First-principles data

We ran r²SCAN on Mg14CrCu (space group P-6m2) and found that its Fermi-level density of states is 0.33 per eV per atom.

We ran r²SCAN on Ba2 Cu1 Sn4 Zn3 (space group P-4m2, #115) and found that its Fermi-level density of states is 0.27 per eV per atom.

When Sr3Rh2Sb3 (space group Cmcm) is calculated with r2SCAN+rVV10, the Fermi-level density of states is 0.58 per eV per atom.

When Au1 Cu2 Ge1 Se4 (space group I-42m, #121) is calculated with r²SCAN, the Fermi-level density of states is 0.62 per eV per atom.

We ran r²SCAN on Au4 Ca1 La1 Mg2 (space group R-3m, #166) and found that its Fermi-level density of states is 0.52 per eV per atom.

When Fe1 La4 Ni3 O12 (space group P-1, #2) is calculated with r2SCAN+U, the Fermi-level density of states is 0.12 per eV per atom.

We ran r²SCAN on SrPt3Si2 (space group P63/mmc) and found that its Fermi-level density of states is 0.39 per eV per atom.

We ran r²SCAN on As1 Ca8 P5 (space group I-4, #82) and found that its Fermi-level density of states is 0.77 per eV per atom.

We ran r²SCAN on Ag6 Au1 Zn1 (space group Amm2, #38) and found that its Fermi-level density of states is 0.28 per eV per atom.

When V2 W5 (space group C2/m, #12) is calculated with r²SCAN, the Fermi-level density of states is 0.42 per eV per atom.

When Ge1 Ni1 Rh2 (space group Fmmm, #69) is calculated with r²SCAN, the Fermi-level density of states is 0.76 per eV per atom.

We ran r2SCAN+rVV10 on Ni1 Se1 (space group R-3m, #166) and found that its Fermi-level density of states is 0.74 per eV per atom.